1. the transition state of the gas-phase protolysis BCl(OCH3)2 + CH3OH → B(OCH3)3 + HCl, singlet path: ωB97X-D3(BJ) breaking B–Cl bond length 2.38 Å, Mayer bond order of the scissile boron–chlorine bond 0.51, breaking H–O bond length 1.05 Å, Mayer bond order of the scissile hydrogen–oxygen bond 0.69, r(B–O) for the bond being formed 1.54 Å, Mayer bond order of the incipient B···O bond 0.81
2. gas-phase proton-transfer reaction AlH$_{2}$F + H$_{2}$ → AlH$_{3}$ + HF: collision-limit rate theory on ωB97M-V//ωB97X-D3(BJ) (remark: this method missed its lab check on rates; no saddle was found, and the real rate may be far lower) log10 per-collision reaction probability (upper bound, 100 °C, high-pressure limit) -24.6, log10 per-collision reaction probability (upper bound, 200 °C, high-pressure limit) -19.4, log10 per-collision reaction probability (upper bound, 300 °C, high-pressure limit) -16.1, log10 per-collision reaction probability (upper bound, 400 °C, high-pressure limit) -13.7
3. otherwise H-covered diamond(111), reaction B(CH3)3(g) → B(CH3)2* + CH3* (dissociative adsorption) at two neighbouring top atoms (bare C and bare C), 0.88 nm² cell: HSE06-D3(BJ)//r²SCAN+rVV10 (remark: r2SCAN+rVV10 missed its lab check on barriers; a spin crossing wasn't calculated) energy barrier measured from the adsorbed state 0.39 eV, reverse barrier 2.46 eV, ΔE‡_overall, largest rise from any state to a subsequent one 0.39 eV
4. gaseous InMe2(vinyl), name: dimethyl(vinyl)indium: G0W0@ωB97X-D3(BJ)//ωB97X-D3(BJ) (remark: not checked against measurements) binding energy of occupied level 2, counted from the highest, with levels of like energy grouped 10.0 eV, binding energy of occupied level 3, counted from the highest, with levels of like energy grouped 12.6 eV, binding energy of occupied level 4, counted from the highest, with levels of like energy grouped 13.7 eV, binding energy of occupied level 5, counted from the highest, with levels of like energy grouped 13.9 eV, binding energy of occupied level 6, counted from the highest, with levels of like energy grouped 15.4 eV, binding energy of occupied level 7, counted from the highest, with levels of like energy grouped 18.4 eV
5. diamond cubic silicon (Fd$\bar{3}$m), complex of Ga on a lattice site and Au on a lattice site (Ga$_{\mathrm{Si}}$–Au$_{\mathrm{Si}}$), charge -1, spin 1/2, about Cs symmetry, nucleus: Si with 4 Si at 2.32 to 2.36 Å, 4.69 Å from the atom with the most spin, mean of 2 alike: r²SCAN on HSE06 geometries (remark: the isotropic part lacks core polarization) isotropic ²⁹Si hyperfine parameter A$_{iso}$ -17.2 MHz, axial spin-dipolar term b of the ²⁹Si A-tensor (A∥ = a$_{iso}$ + 2b) -2.67 MHz
6. zinc blende aluminum arsenide, complex of substitutional O on the As site and substitutional Be on the Al site (O$_{\mathrm{As}}$–Be$_{\mathrm{Al}}$), charge-state-specific ground-state geometry: HSE06 (remark: not checked against measurements) lowest principal value of the force dipole tensor at defect charge q = 0 (positive when it dilates the crystal) -19.1 eV, intermediate eigenvalue of the elastic dipole tensor in charge state 0 (positive for lattice expansion) -19.1 eV, maximum eigenvalue of the elastic dipole tensor P$_{ij}$ for q = 0 (positive = expansive) -4.4 eV
7. rupture of the Si–O linkage of SiF$_{3}$-OSi(OH)$_{3}$ (a molecular model of SiO$_{2}$) in water on attack by HO$_{2}$⁻ (whose O–O linkage stays intact), 1 M etchant, 3 more waters treated explicitly, associative channel: ωB97M-V/SMD//B3LYP-D4 (remark: this method missed its lab check) ΔG‡ at 25 °C (maximum rise in G from the reactants or any prior minimum) 45.2 kJ mol⁻¹, per-bond log10 TST rate (rate in s⁻¹) for 1 M etchant at T = 25 °C 4.9
8. α-aluminum fluoride, Ag in an interstitial position (Ag$_{\mathrm{i}}$): HSE06 (remark: a lower state may be missing; the guest may have taken a host atom's site; a further charge may be stable; this method missed its lab check) lower limit of the stable charge states -1 e
9. RhSi (Pnma), Sb on Rh's site, rich limits set by the pure elements or spontaneous vacancies, ignoring other compounds: RPBE on r²SCAN geometries (remark: not checked against measurements) Sb impurity formation energy in the Rh-rich limit, referenced to bulk Sb 3.91 eV, Sb impurity formation energy in the Si-rich limit, referenced to bulk Sb 2.33 eV
10. gas-phase proton-transfer reaction W(NH$_{2}$)$_{2}$F$_{4}$ + NH$_{3}$ → W(NH$_{2}$)$_{3}$F$_{3}$ + HF: ωB97X-D3(BJ) r(W–N) for the bond formed in the first product 1.94 Å, W–N Mayer bond order in the first product (new bond) 1.34, Hirshfeld atomic charge of tungsten in product 1 0.80 e, H-F bond length in the second product (bond formed by the reaction) 0.93 Å, MBO(H–F) for the new bond in the second product 0.97
11. Co(0001) slab, initially bare, with H surface coverage of 6.3 atoms per square nanometre, removal of one surface atom as Co(g), 0.63 nm^2 surface supercell: rev-vdW-DF2//r²SCAN+rVV10 (remark: not checked against measurements; an upper bound) energy of removal at the most favourable site found, using surface ligands where any are needed 6.57 eV
12. monoclinic zirconia (P2$_{1}$/c), substitutional Ag on the Zr site (Ag$_{\mathrm{Zr}}$), charge -2, spin 1/2, about C1 symmetry, nucleus: O with 3 Zr at 2.09 to 2.22 Å and 1 Ag at 2.12 Å, 2.12 Å from the atom with the most spin: r²SCAN on HSE06 geometries ¹⁷O quadrupole coupling constant -1.70 MHz, net spin within the atom's Voronoi cell 0.086 electrons
13. MgO with a hydroxylated (111) face carrying bridging OH at an areal density of 13.1 nm⁻², O atom (in C5H5MgO3; bonded to 2 O) of the adsorbed product of the step O-Mg(C5H5)* + O3 → O-Mg(C5H5O3)* (earlier: MgCp2 binds at O-H and loses Cp as CpH), θ = 1.09 nm⁻²: PBEsol ΔSCF on r²SCAN+rVV10 geometries (remark: not checked against measurements; the product may have lower forms; less sure, as electrons probably drifted into a level that the hole pulls down) O 1s core-level shift relative to O bonded to 2 O in gas-phase O$_{3}$ -10.24 eV
14. clean Al(111) surface, B atom (in B2H5; bonded to 4 H and B) of the adsorbed product of the step B2H6 → H* + B2H5* (B2H6 dissociates at its B-H bond), θ = 0.91 nm⁻²: r²SCAN ΔSCF on r²SCAN+rVV10 geometries (remark: not checked against measurements; the product may have lower forms) B 1s binding energy shift with respect to B bound to 4 H and another B in gaseous B$_{2}$H$_{6}$ (adsorbate-free surface's work function added) -3.22 eV, initial-state part of the B 1s XPS chemical shift relative to boron with 4 H and one B as bonded neighbors in B$_{2}$H$_{6}$ vapor (work function of the surface before adsorption added) -0.13 eV, core-hole relaxation part of the work-function-corrected ΔE$_{B}$(B 1s) w.r.t. B attached to 4 H and B in gas-phase B$_{2}$H$_{6}$ (adsorbate-free surface's φ added) -3.09 eV
15. aqueous cleavage of the Hf-O bond of Hf(OH)3-OZr(OH)3 (a cluster model of doped or mixed HfO2) by F⁻, microsolvated by 3 extra waters, 1 mol/L etchant, metal binds the entering ligand first: ωB97M-V/SMD//B3LYP-D4 (remark: this method missed its lab check; the change with temperature is unreliable; the metal has fewer neighbors than in many solids, so may react far more easily than its film; the metal may hold too few waters; ωB97M-V's barriers on metals are below measured ones; forms with a further bridge, which can be much lower, were left out) per-bond log10 TST rate (rate in s⁻¹) for 1 M etchant at T = 80 °C 4.3
16. TaN (P-62m), Pd on N's site, rich limits set by the pure elements or spontaneous vacancies, ignoring other compounds: RPBE on r²SCAN geometries (remark: not checked against measurements; may not be converged with the cell's size) Pd impurity formation energy in the Ta-rich limit, referenced to bulk Pd 5.15 eV, Pd impurity formation energy in the N-rich limit, referenced to bulk Pd 7.11 eV